DFT results

a shorted FeCAP made of (111)-oriented Pca21 Hf₀.₅Zr₀.₅O₂ and Ru(0001) electrodes (6 cation planes thick, ordered alloy, hcp Ru strained to fit the film, abrupt single-domain model, polarization counted from cubic fluorite, with Sr in place of all the outermost cations and 1 O removed for each outermost cation at its top interface, polarized toward the top interface) was studied in TASK on r2SCAN+rVV10 geometries (remark: the same calculation in HSE06 missed its lab check; rough, as the potential in the film isn't linear), where its electron barrier (interface that the polarization points away from) equals 1.98 eV, its electron barrier (interface that the polarization points toward) equals 3.05 eV, its hole barrier (interface that the polarization points away from) equals 3.42 eV and its hole barrier (interface that the polarization points toward) equals 2.34 eV.

Within HSE06 band edges on the r2SCAN+rVV10 line-up, a shorted metal-ferroelectric-metal structure of Pca2_1 HfO₂(001) with Ti-terminated TiN(111) as top and bottom electrodes (8 cation planes thick, rock-salt TiN strained to fit the film, abrupt single-domain model, polarization counted from cubic fluorite, with 1/2 O added for each outermost cation at its top interface, polarized away from the top interface) (remark: this method missed its lab check) is found to have an electron barrier (interface that the polarization points away from) of 1.40 eV, an electron barrier (interface that the polarization points toward) of 1.75 eV, a hole barrier (interface that the polarization points away from) of 4.75 eV and a hole barrier (interface that the polarization points toward) of 4.41 eV.

a shorted FeCAP made of (111)-oriented Pca21 ZrO₂ and Ru(0001) electrodes (6 cation planes thick, hcp Ru strained to fit the film, abrupt single-domain model, polarization counted from cubic fluorite, with 1/2 F added for each outermost cation at its top interface, polarized away from the top interface) was studied in PBEsol with a finer k-mesh on r2SCAN+rVV10 geometries (remark: the same calculation in HSE06 missed its lab check), where its electron barrier (interface that the polarization points away from) equals 1.45 eV, its electron barrier (interface that the polarization points toward) equals 1.62 eV, its hole barrier (interface that the polarization points away from) equals 2.40 eV and its hole barrier (interface that the polarization points toward) equals 2.23 eV.

Within PBEsol on r2SCAN+rVV10 geometries, a shorted capacitor of wurtzite Al0.67Sc0.33N (0001) on Pt(111) and under Hf-ended HfN(111) (8 cation planes thick, ordered alloy with zigzag chains of the rarer cation, fcc Pt and rock-salt HfN strained to fit the film, abrupt single-domain model, polarized toward the top interface) (remark: the same calculation in HSE06 missed its lab check; a band edge may be pinned at the Fermi level) is found to have an electron barrier (interface that the polarization points away from) of 1.36 eV, an electron barrier (interface that the polarization points toward) of 0.18 eV, a hole barrier (interface that the polarization points away from) of 1.13 eV and a hole barrier (interface that the polarization points toward) of 2.31 eV.

Within r2SCAN+rVV10, a short-circuited asymmetric capacitor of tetragonal PbTiO₃ (001) (P4mm) on SrRuO₃(001) with SrO termination, topped by Pd(001) (17 cation planes thick, ending in TiO2, cubic perovskite SrRuO3 and fcc Pd strained to fit the film, abrupt single-domain model, polarized toward the top interface) (remark: the same calculation in HSE06 missed its lab check; sensitive to spin; a band edge is near the Fermi level in r2SCAN+rVV10, so carriers may spill into the film) is found to have an electron barrier (interface that the polarization points away from) of 1.44 eV, an electron barrier (interface that the polarization points toward) of 0.05 eV, a hole barrier (interface that the polarization points away from) of 0.48 eV and a hole barrier (interface that the polarization points toward) of 1.87 eV.

a shorted metal-ferroelectric-metal structure of Pca2_1 Hf₀.₅Zr₀.₅O₂(001) with Ta-terminated TaN(111) as top and bottom electrodes (10-cation-layer ordered-alloy film, NaCl-type TaN coherently strained to it, single domain, atomically abrupt interfaces, cubic fluorite as the polarization reference) was studied in spin-polarized r2SCAN+rVV10 on geometries relaxed without spin (remark: the same calculation in HSE06 missed its lab check; an electrode reconstructed), where its electron barrier (interface that the polarization points away from) equals 1.06 eV, its electron barrier (interface that the polarization points toward) equals 1.82 eV, its hole barrier (interface that the polarization points away from) equals 3.55 eV and its hole barrier (interface that the polarization points toward) equals 2.79 eV.

the Ir(111)/wz-Al₀.₈₆B₀.₁₄N(0001)/Ir(111) heterostructure under short-circuit conditions (8 cation layers, ordered zigzag chains of the minority cation, mismatch taken up by straining the fcc Ir, abrupt interfaces, no domain walls) was studied in HSE06 band edges on the r2SCAN+rVV10 line-up (remark: this method missed its lab check), where its electron barrier (interface that the polarization points away from) equals 3.69 eV, its electron barrier (interface that the polarization points toward) equals 2.98 eV, its hole barrier (interface that the polarization points away from) equals 2.14 eV and its hole barrier (interface that the polarization points toward) equals 2.84 eV.

a shorted metal-ferroelectric-metal structure of Pca2_1 Hf₀.₅Zr₀.₅O₂(001) with Ti-terminated TiN(111) as top and bottom electrodes (8 cation planes thick, ordered alloy, rock-salt TiN strained to fit the film, abrupt single-domain model, polarization counted from cubic fluorite, with La in place of all the outermost cations and 1/2 O removed for each outermost cation at its top interface, polarized away from the top interface) was studied in LDA on r2SCAN+rVV10 geometries (remark: the same calculation in HSE06 missed its lab check; the film became distorted at an interface), where its electron barrier (interface that the polarization points away from) equals 1.54 eV, its electron barrier (interface that the polarization points toward) equals 0.23 eV, its hole barrier (interface that the polarization points away from) equals 2.43 eV and its hole barrier (interface that the polarization points toward) equals 3.74 eV.

Within HSE06 band edges on the r2SCAN+rVV10 line-up, a shorted FeCAP made of (001)-oriented Pca21 ZrO₂ and Pd(111) electrodes (thickness 8 cation planes, fcc-Pd strained in plane to the ferroelectric, atomically sharp interfaces, monodomain, polarization with respect to the cubic fluorite phase) (remark: this method missed its lab check; the electrode is strained by up to 5.9%) is found to have an electron barrier (interface that the polarization points away from) of 2.56 eV, an electron barrier (interface that the polarization points toward) of 3.24 eV, a hole barrier (interface that the polarization points away from) of 2.98 eV and a hole barrier (interface that the polarization points toward) of 2.30 eV.

a shorted FeCAP made of (001)-oriented Pca21 ZrO₂ and W(110) electrodes (8 cation planes thick, bcc W strained to fit the film, abrupt single-domain model, polarization counted from cubic fluorite, with 1/2 N added for each outermost cation at its top interface, polarized toward the top interface) was studied in PBEsol on r2SCAN+rVV10 geometries (remark: the same calculation in HSE06 missed its lab check), where its electron barrier (interface that the polarization points away from) equals 1.29 eV, its electron barrier (interface that the polarization points toward) equals 1.23 eV, its hole barrier (interface that the polarization points away from) equals 2.57 eV and its hole barrier (interface that the polarization points toward) equals 2.63 eV.

Within PBEsol with a finer k-mesh on r2SCAN+rVV10 geometries, (0001)-oriented wurtzite Al₀.₈₆Sc₀.₁₄N between short-circuited nitrogen-terminated TaN(111) electrodes (8-cation-plane alloy slab with ordered zigzag chains of the minor cation, TaN in the NaCl structure epitaxially strained to the slab, atomically abrupt contacts, no domain walls) (remark: the same calculation in HSE06 missed its lab check; an electrode reconstructed) is found to have an electron barrier (interface that the polarization points away from) of 2.07 eV, an electron barrier (interface that the polarization points toward) of 2.01 eV, a hole barrier (interface that the polarization points away from) of 1.29 eV and a hole barrier (interface that the polarization points toward) of 1.35 eV.

(0001)-oriented wurtzite Al₀.₆₇Sc₀.₃₃N between short-circuited titanium-terminated TiN(111) electrodes (8 cation planes thick, ordered alloy with zigzag chains of the rarer cation, rock-salt TiN strained to fit the film, single domain, with Y in place of all the outermost cations at its top interface, polarized toward the top interface) was studied in HSE06 band edges on the r2SCAN+rVV10 line-up (remark: this method missed its lab check; the electrode is strained by up to 5.6%; an interface reacted), where its electron barrier (interface that the polarization points away from) equals 1.09 eV, its electron barrier (interface that the polarization points toward) equals 1.39 eV, its hole barrier (interface that the polarization points away from) equals 3.19 eV and its hole barrier (interface that the polarization points toward) equals 2.89 eV.

Within TASK on r2SCAN+rVV10 geometries, a shorted FeCAP made of (001)-oriented Pca21 ZrO₂ and Mo(110) electrodes (8 cation planes thick, bcc Mo strained to fit the film, abrupt single-domain model, polarization counted from cubic fluorite, with 1/2 O removed and 1/2 F added for each outermost cation at its top interface, polarized away from the top interface) (remark: the same calculation in HSE06 missed its lab check) is found to have an electron barrier (interface that the polarization points away from) of 1.65 eV, an electron barrier (interface that the polarization points toward) of 1.72 eV, a hole barrier (interface that the polarization points away from) of 3.47 eV and a hole barrier (interface that the polarization points toward) of 3.41 eV.

Within PBEsol on r2SCAN+rVV10 geometries, the Pd(110)/wz-Al₀.₆₇Sc₀.₃₃N(0001)/Pd(110) heterostructure under short-circuit conditions (8 cation layers, ordered zigzag chains of the minority cation, mismatch taken up by straining the fcc Pd, abrupt interfaces, no domain walls) (remark: the same calculation in HSE06 missed its lab check; the electrode is strained by up to 5.6%; an electrode reconstructed) is found to have an electron barrier (interface that the polarization points away from) of 1.86 eV, an electron barrier (interface that the polarization points toward) of 1.16 eV, a hole barrier (interface that the polarization points away from) of 0.69 eV and a hole barrier (interface that the polarization points toward) of 1.39 eV.

Within TASK on r2SCAN+rVV10 geometries, a shorted capacitor of polar (Pca21) Hf0.5Zr0.5O2 (001) between RuAl(110) electrodes (8 cation planes thick, ordered alloy, CsCl-type RuAl strained to fit the film, abrupt single-domain model, polarization counted from cubic fluorite, with 1/2 N added for each outermost cation at its top interface, polarized toward the top interface) (remark: the same calculation in HSE06 missed its lab check) is found to have an electron barrier (interface that the polarization points away from) of 1.95 eV, an electron barrier (interface that the polarization points toward) of 1.70 eV, a hole barrier (interface that the polarization points away from) of 3.40 eV and a hole barrier (interface that the polarization points toward) of 3.65 eV.

a short-circuited asymmetric capacitor of tetragonal BaTiO₃ (001) (P4mm) on SrRuO₃(001) with SrO termination, topped by Ag(001) (thickness 17 cation planes, TiO₂ ending, SrRuO₃ (cubic perovskite) and Ag (fcc) strained to fit the film, abrupt monodomain, downward polarization reached by spontaneous reversal of an initially upward one) was studied in TASK on r2SCAN+rVV10 geometries (remark: the same calculation in HSE06 missed its lab check; sensitive to spin; carriers spilled into the film in r2SCAN+rVV10, so barriers and fields reflect a pinned band edge, not the interface), where its electron barrier (interface that the polarization points away from) equals 0.01 eV, its electron barrier (interface that the polarization points toward) equals 0.23 eV, its hole barrier (interface that the polarization points away from) equals 2.62 eV and its hole barrier (interface that the polarization points toward) equals 2.39 eV.

a tetragonal P4mm KNbO₃(001) slab between two Ir-terminated IrAl(001) contacts held at the same potential (16 cation planes thick, ending in NbO2 below and KO above, CsCl-type IrAl strained to fit the film, abrupt single-domain model, polarized toward the top interface, reached by spontaneous reversal from the opposite polarity) was studied in spin-polarized r2SCAN+rVV10 on geometries relaxed without spin (remark: the same calculation in HSE06 missed its lab check; the electrode is strained by up to 6.1%; sensitive to the k-mesh; carriers spilled into the film in r2SCAN+rVV10, so barriers and fields reflect a pinned band edge, not the interface), where its electron barrier (interface that the polarization points away from) equals 0.12 eV, its electron barrier (interface that the polarization points toward) equals -0.28 eV, its hole barrier (interface that the polarization points away from) equals 1.86 eV and its hole barrier (interface that the polarization points toward) equals 2.26 eV.

Within TASK on r2SCAN+rVV10 geometries, a shorted capacitor of tetragonal (P4mm) PbTiO₃ (001) on SrO-ended SrRuO₃(001) and under SrO-ended SrMoO₃(001) (17 cation planes thick, ending in TiO2, cubic perovskite SrRuO3 and cubic perovskite SrMoO3 strained to fit the film, abrupt single-domain model, polarized away from the top interface) (remark: the same calculation in HSE06 missed its lab check; carriers spilled into the film in r2SCAN+rVV10, so barriers and fields reflect a pinned band edge, not the interface) is found to have an electron barrier (interface that the polarization points away from) of 1.01 eV, an electron barrier (interface that the polarization points toward) of -0.42 eV, a hole barrier (interface that the polarization points away from) of 1.48 eV and a hole barrier (interface that the polarization points toward) of 2.92 eV.

a shorted metal-ferroelectric-metal structure of Pca2_1 ZrO₂(001) with Ti-terminated TiN(111) as top and bottom electrodes (8 cation planes thick, rock-salt TiN strained to fit the film, abrupt single-domain model, polarization counted from cubic fluorite, with 1/2 O removed for each outermost cation at its top interface, polarized away from the top interface) was studied in LDA on r2SCAN+rVV10 geometries (remark: the same calculation in HSE06 missed its lab check), where its electron barrier (interface that the polarization points away from) equals 0.66 eV, its electron barrier (interface that the polarization points toward) equals 0.53 eV, its hole barrier (interface that the polarization points away from) equals 3.18 eV and its hole barrier (interface that the polarization points toward) equals 3.31 eV.

Within LDA on r2SCAN+rVV10 geometries, a shorted metal-insulator-metal capacitor with WSi₂(110) electrodes and a wurtzite ZnO(0001) dielectric (8 cation planes, WSi₂ (tetragonal) pseudomorphically strained to the film, idealized sharp single-domain stack) (remark: the same calculation in HSE06 missed its lab check; the electrode is strained by up to 5.8%; carriers spilled into the film in r2SCAN+rVV10, so barriers and fields reflect a pinned band edge, not the interface) is found to have an electron barrier (interface that the polarization points away from) of -0.91 eV, an electron barrier (interface that the polarization points toward) of 0.00 eV, a hole barrier (interface that the polarization points away from) of 1.67 eV and a hole barrier (interface that the polarization points toward) of 0.75 eV.

the Mo(110)/wz-Al₀.₆₇Sc₀.₃₃N(0001)/Mo(110) heterostructure under short-circuit conditions (8 cation planes thick, ordered alloy with zigzag chains of the rarer cation, bcc Mo strained to fit the film, abrupt single-domain model, with Al in place of all the outermost cations at its top interface, polarized away from the top interface) was studied in PBEsol with a finer k-mesh on r2SCAN+rVV10 geometries (remark: the same calculation in HSE06 missed its lab check), where its electron barrier (interface that the polarization points away from) equals 0.74 eV, its electron barrier (interface that the polarization points toward) equals 1.19 eV, its hole barrier (interface that the polarization points away from) equals 2.17 eV and its hole barrier (interface that the polarization points toward) equals 1.71 eV.

Within LDA on r2SCAN+rVV10 geometries, a shorted capacitor of polar (Pca21) Hf0.5Zr0.5O2 (001) between O-ended RuO2(100) electrodes (8 cation planes thick, ordered alloy, rutile RuO2 strained to fit the film, abrupt single-domain model, polarization counted from cubic fluorite, with 1/2 H added for each outermost cation at its top interface, polarized toward the top interface) (remark: the same calculation in HSE06 missed its lab check; an electrode reconstructed; sensitive to spin) is found to have an electron barrier (interface that the polarization points away from) of 3.07 eV, an electron barrier (interface that the polarization points toward) of 1.85 eV, a hole barrier (interface that the polarization points away from) of 0.91 eV and a hole barrier (interface that the polarization points toward) of 2.12 eV.

Within PBEsol with a finer k-mesh on r2SCAN+rVV10 geometries, a shorted capacitor of tetragonal (P42/nmc) HfO2 (100) between Rh(110) electrodes (8 cation planes thick, clamped to the polar phase's lattice, pseudocubic indices, fourfold axis in the plane along the polar phase's long axis, fcc Rh strained to fit the film, abrupt single-domain model) (remark: the same calculation in HSE06 missed its lab check) is found to have an electron barrier (mean of both interfaces) of 1.93 eV and a hole barrier (mean of both interfaces) of 2.65 eV.

Within spin-polarized r2SCAN+rVV10 on geometries relaxed without spin, the bottom Pt(111) / wurtzite Al₀.₆₇Sc₀.₃₃N (0001) / top Pd(111) capacitor at short circuit (8 cation planes thick, ordered alloy with zigzag chains of the rarer cation, fcc Pt and fcc Pd strained to fit the film, abrupt single-domain model, polarized away from the top interface) (remark: the same calculation in HSE06 missed its lab check) is found to have an electron barrier (interface that the polarization points away from) of 2.05 eV, an electron barrier (interface that the polarization points toward) of 2.16 eV, a hole barrier (interface that the polarization points away from) of 1.25 eV and a hole barrier (interface that the polarization points toward) of 1.14 eV.